Computed values

| compound | method | Si-Br distance in the transition state (breaking bond) [Å] | magnitude of the transition state's imaginary frequency (rigid slab) [cm-1] | net Bader charge on the adsorbate in the transition state [e] | zero-point correction to the forward barrier [eV] |
|---|---|---|---|---|---|
| surface reaction SiBrCl* → SiCl* + Br* over ZrSi₂(021), Si-terminated, axes c < a < b | rev-vdW-DF2 | 2.82 | 84 | -0.67 | -0.01 |